{"formula": "PbO", "case": "two-dimensional structure", "xc": "hybrid DFT (HSE06)", "electron affinity (EA) [eV]": 1.74}
{"formula": "SnSe₂", "case": "two-dimensional structure, +6% biaxial strain in its plane", "xc": "optB88-vdW", "electron affinity (EA) [eV]": 5.79}
{"formula": "SnAsSe", "case": "two-dimensional structure, on the lattice of GeAsSe", "xc": "revPBE", "electron affinity (EA) [eV]": 3.50}
{"formula": "MoWTe₄", "case": "two-dimensional structure, +6% uniaxial strain along a shortest lattice vector, other dimensions held", "xc": "DFT (PBE)", "electron affinity (EA) [eV]": 4.11}
{"formula": "SnZrS₄", "case": "two-dimensional structure", "xc": "DFT (PBE)", "electron affinity (EA) [eV]": 6.28}
{"formula": "MoWS₂Te₂", "case": "two-dimensional structure, +1% biaxial strain in its plane", "xc": "DFT (PBEsol)", "electron affinity (EA) [eV]": 3.85}
{"formula": "MoS₂", "case": "two-dimensional structure", "xc": "DFT (r2SCAN)", "electron affinity (EA) [eV]": 4.40}
{"formula": "GeBi₂Se₂Te₂", "case": "two-dimensional structure", "xc": "DFT (PBE)", "remark": "doubtful", "electron affinity (EA) [eV]": 5.34}
{"formula": "SnGeSe₄", "case": "two-dimensional structure", "xc": "HSE06+D3(BJ)", "electron affinity (EA) [eV]": 5.45}
{"formula": "TiNBr", "case": "sheet", "xc": "DFT (r2SCAN)", "electron affinity (EA) [eV]": 5.72}
{"formula": "Ge₂SSe", "case": "two-dimensional structure", "xc": "DFT (PBE)", "electron affinity (EA) [eV]": 3.35}
{"formula": "GaTe", "case": "sheet, on the lattice of GaSe", "xc": "HSE06@PBE", "electron affinity (EA) [eV]": 3.31}
{"formula": "GeCrTe3", "case": "sheet", "xc": "rSCAN", "electron affinity (EA) [eV]": 4.59}
{"formula": "MoO3", "case": "sheet", "xc": "PW91+SOC", "electron affinity (EA) [eV]": 6.70}
{"formula": "BAs", "case": "two-dimensional structure", "xc": "hybrid DFT (HSE06)", "electron affinity (EA) [eV]": 4.01}
{"formula": "GaSe", "case": "two-dimensional structure", "xc": "DFT (PBE)", "electron affinity (EA) [eV]": 4.01}
{"formula": "Sb₄S₃SeTe₂", "case": "two-dimensional structure, +2.4% uniaxial strain in its plane, at right angles to a shortest lattice vector, other dimensions held", "xc": "PBE+D3(BJ)", "remark": "doubtful", "electron affinity (EA) [eV]": 4.59}
{"formula": "BN", "case": "two-dimensional structure, +1.5% biaxial strain in its plane", "xc": "DFT (LDA)", "electron affinity (EA) [eV]": 1.87}
{"formula": "ZrSSe", "case": "two-dimensional structure", "xc": "DFT (r2SCAN)", "remark": "doubtful", "electron affinity (EA) [eV]": 5.16}
{"formula": "LiSbSeTe", "case": "sheet", "xc": "DFT (PBEsol)", "electron affinity (EA) [eV]": 4.25}
{"formula": "CsF", "case": "two-dimensional structure", "xc": "DFT (r2SCAN)", "electron affinity (EA) [eV]": 0.31}
{"formula": "Sn2SbPCl2", "case": "sheet, on the lattice of Sn2AsPCl2", "xc": "r²SCAN+SOC", "remark": "doubtful", "electron affinity (EA) [eV]": 3.85}
{"formula": "SnGeO₂", "case": "two-dimensional structure, +2.4% uniaxial strain along a shortest lattice vector, other dimensions held", "xc": "DFT (r2SCAN)", "electron affinity (EA) [eV]": 2.44}
{"formula": "WS₂", "case": "two-dimensional structure", "xc": "HSE06@PBE", "electron affinity (EA) [eV]": 3.56}